[PBE0-D3(BJ) on r2SCAN+rVV10 geometries] a-SiCN:H with 21 at.% H (modeled as Si46N32C26H28), one H2 molecule, bottleneck of a single cell, ring of 8 Si + 4 C + 4 N, center 1.62 Å from nearest unperturbed host atom, min. contact H–H 1.57 Å (remark: not checked against measurements; the glass is a bond-switching model; for the intact gas, which may also react with the glass): permeation activation energy EP (maximum along the most favorable pathway through the glass, measured from the free gas) = 0.46 eV, ETS − E_min for diffusion (TS: highest point of the easiest path through the glass, min: lowest-energy site) = 0.63 eV
[optB88-vdW//r2SCAN+rVV10] amorphous Al2O3 surface bearing 7.2 OH groups per nm², reaction O-H* + Mo(NtBu)2(NMe2)2 → O-Mo(NtBu)2(NMe2)* + HNMe2 (Mo(NtBu)2(NMe2)2 = bis(tert-butylimido)bis(dimethylamido)molybdenum) at a full inhibitor layer of (dimethylamino)trimethylsilane (bound by SiMe3(NMe2) + H* → SiC3H9* + C2H7N; 2.7 per nm²), less one molecule per cell,, supercell area of 1.11 nm² (remark: not checked against measurements; from a constrained structure, not a true saddle; one patch of a glass that a learned potential made; the slab has a lower form; the true top may be higher): energy of the transition state with respect to the separated reactants = -0.55 eV, transition-state energy difference between the inhibited and uninhibited surfaces (inhibited − uninhibited, each at its best site) = 0.73 eV
[PBE0-D3(BJ) on r2SCAN+rVV10 geometries] amorphous carbon-doped silicon oxide (SiCOH) with a methyl/Si molar ratio of one third (represented by Si30C10O55H30), reaction Si-CH3 + NH3 → Si-NH2 + CH4 of one molecule with one Si-CH3 bond, for one 1.83 Å Si–C bond selected for low product energy, attacked Si coordinated by 3 O and 1 C, leaving C by 3 H and 1 Si, at 109°, 112° and 113° to the breaking bond (remark: not checked against measurements; the glass is a bond-switching model): initial-state energy (molecule next to the bond) referenced to the free gas and the bare glass = 0.02 eV
[a collision-limit estimate on PBE0-D3(BJ)] gas-phase reaction [Pb(NH2)2]2 → 2 Pb(NH2)2 (remark: not checked against measurements): upper bound on log10(k∞/s⁻¹) at 200 °C = 3.1, upper bound on log10(k∞/s⁻¹) at 300 °C = 6.0, upper bound on log10(k∞/s⁻¹) at 400 °C = 8.1
[LAK on r2SCAN geometries] amorphous ternary oxide containing indium and gallium in a mole ratio of 1 to 2, O atom (bonded to 3 Ga; 2.29 Å from the defect) at an O vacancy holding two H (charge +2; as one H on metal and a hydroxyl; the missing O was bonded to 4 Ga; nearest metals Ga at 1.8 Å, Ga at 2.0 Å, Ga at 2.2 Å, Ga at 2.2 Å and Ga at 3.3 Å) (remark: such values missed their lab check; a learned potential made the glass): ¹⁷O quadrupolar coupling constant C_Q = 4.87 MHz
[LAK on r2SCAN geometries] F-43m SiGe with [Sb_Si] = 1.5×10²¹ cm⁻³ (6.25% of Si sites), non-SOC calculation, ordered alloy host at its undoped r2SCAN lattice constants, periodic neutral impurity array (remark: the same calculation in HSE06 missed its lab check): calculated ΔEg on doping (host-like band edges) = -0.036 eV
[RPBE//rev-vdW-DF2] BHOH* on Ru(0001) (remark: the same calculation in rev-vdW-DF2 missed its lab check; a bond is so stretched that an adsorbate may be little more than its pieces): reaction energy to form it from the gases BH3, H2O and H2 = -2.50 eV
[ωB97M-V//ωB97X-D3(BJ)] gas-phase ion-pair formation e⁻ + ZnEtI → ZnI⁻ + C2H5⁺ + e⁻ (remark: not checked against measurements): 0 K thermochemical threshold energy = 8.48 eV
[r2SCAN meta-GGA] the Ta adatom on Si-terminated C40 TaSi2(10-10), top atoms shifted to the lowest form found in the cut's own cell (remark: this method missed its lab check on pure metals' adatoms; its lowest form is Ta on Si's site plus Si adatom; a lower path may exist; may not be converged with the cell's size; uses lower magnetic states in which it wasn't relaxed; this form of the face wouldn't be stable in equilibrium): Em (∥ [010]) = 1.51 eV, activation energy for diffusion along [010] (formation + migration), stoichiometric crystal at 300 °C = 3.23 eV, transition-state energy relative to the unreconstructed defect for migration along [010] = 0.95 eV
[optB88-vdW//rev-vdW-DF2] the reaction MoO2(NH)Br* + H* → MoO2(NH)* + HBr* on Mo/N-terminated β-Mo2N(001) (remark: this method puts whole depositions too far uphill; the program warned about an electronic state): reaction energy with each species adsorbed separately = 2.09 eV
[r2SCAN on r2SCAN+rVV10 geometries] gaseous tris(ethylcyclopentadienyl)yttrium (Y(EtCp)3), Y atom (bonded to 15 C), single molecule in vacuum: Bader atomic charge q(Y) in the electronic ground state = 1.93 e, net Bader charge of the core-ionized yttrium atom, core-hole charge included = 1.98 e
[DFT (PBEsol)] polar orthorhombic (Pca21) Hf0.5Zr0.5O2 with Ga on 6.25% of the cation sites and compensating vacancies on 1.56% of the O sites, stress-free, one quasi-random Hf15Zr15Ga2O63 cell, single domain, axis 1 the long one and 3 along the polarization as counted from fluorite (remark: not checked against measurements): elastic stiffness C44 = 70 GPa, elastic stiffness C55 = 65 GPa, elastic stiffness C66 = 102 GPa
[r2SCAN+rVV10] CH4 on bare, buckled-dimer Si0.5Ge0.5(100) with p(2×2) periodicity, adsorbed as the whole molecule, 0.82 per square nanometre (remark: one random arrangement of the alloy): Bader charge on the adsorbate (net, positive for electron loss) = -0.01 e, E_vac(after adsorption) − E_vac(before adsorption) = -0.09 eV
[HSE06 hybrid DFT] bixbyite Y2O3, N–vacancy complex (N_{O}–V_{O}), ground-state structure at each charge state q (remark: not checked against measurements): lowest principal value of the elastic dipole tensor for q = +1, EF = E_VBM (positive = expansive) = -0.2 eV, intermediate principal component of the defect elastic dipole in charge state +1, Fermi energy at the valence-band maximum, positive for a defect that expands the host = 5.6 eV, most positive principal value of the elastic dipole tensor for charge state +1, Fermi level pinned at the VBM (positive for an expansive defect) = 6.6 eV
[ωB97M-V//ωB97X-D3(BJ)] SbF + F⁺ dissociation channel of isolated SbF2⁺ (remark: not checked against measurements): dissociation energy at 0 K = 13.28 eV
[PBE0-D3(BJ)//ωB97X-D3(BJ)] the gas-phase dissociative ionization e⁻ + IrF2Cl2 → IrFCl2 + F⁺ + 2 e⁻ (remark: not checked against measurements): 0 K thermochemical threshold energy = 20.80 eV
[optB88-vdW//rev-vdW-DF2] the reaction Ti(NH2)CpCl* → TiCpCl* + NH2* on N/Ti-terminated TiN(100) (remark: this method puts whole depositions too far uphill): reaction energy with each species adsorbed separately = 1.13 eV
[DFT (PBEsol)] Ca-doped antipolar orthorhombic Pbca ZrO2 with 9.38% Ca on the cation sites and 4.69% charge-compensating O vacancies on the O sites, zero external stress, random alloy modelled by one Zr29Ca3O61 SQS (remark: not checked against measurements; the polar phase is strongly distorted): energy difference from the polar Pca2_1 phase, E − E(Pca2_1) = -22.1 meV per formula unit
[RPBE//rev-vdW-DF2] reaction Al(N(CH3)2)2(CH3)* → Al(N(CH3)2)2* + CH3* on Al-terminated Al3Ta(110) (remark: this method puts whole depositions too far uphill): reaction energy with each species adsorbed separately = 0.38 eV
[vdW-DF2] N2 on the bare Ta-terminated θ-TaN(0001) surface, adsorbed as the whole molecule, 1.12 per square nanometre (remark: the surface is metastable, as it has a lower form): shortest bond length between an N atom of the adsorbate and an Ta atom of the surface = 2.12 angstrom
[HSE06 (partly with r2SCAN force constants) + T-matrix and Boltzmann transport] ZnInGaO4 (R3m, no. 160), F substituting for O (F_{O}), orientationally averaged, ordered configuration, Ga1Zn3-coordinated O site, defect charge +1, 1×10²⁰ defects per cm³, scattering by free carriers not included (remark: the same calculation in r2SCAN missed its lab check on dopants that give free carriers; the real, disordered material conducts heat much less well): κL (300 K, defect mass perturbation only) = 25.4 W/mK
[ωB97M-V//ωB97X-D3(BJ)] gaseous Nb(O)H2⁻, triplet, anion of: dihydridooxoniobium (remark: the singlet is spin-contaminated, so the true gap is probably about twice this): Eel(S = 0) − Eel(S = 1) = 0.22 eV
[transition-state theory on HSE06-D3(BJ)//r2SCAN+rVV10] amorphous SiO2 surface bearing 4.1 OH groups per nm², H2O adsorbed on a full inhibitor layer of (dimethylamino)trimethylsilane (bound by SiMe3(NMe2) + H* → SiC3H9* + C2H7N; 2.8 per nm²), supercell area of 1.45 nm² (remark: r2SCAN+rVV10 missed its lab check on layers' densities and losses; one patch of a glass that a learned potential made; the slab has a lower form): Arrhenius Ea for molecular desorption at 250 °C = 0.39 eV, log10(k_des/s⁻¹) for molecular desorption at 150 °C = 10.7, log10(k_des/s⁻¹) for molecular desorption at 250 °C = 11.6, log10(k_des/s⁻¹) for molecular desorption at 350 °C = 12.2, log10(k_des/s⁻¹) for molecular desorption at 450 °C = 12.6
[r2SCAN with HSE06 band edges] ZrO2 (P42/nmc), Cr on Zr's site, with the pure elements as reservoirs (remark: not checked against measurements): formation energy (EF = Eg/2) = 5.59 eV, most stable charge state with the Fermi level at midgap = -1 e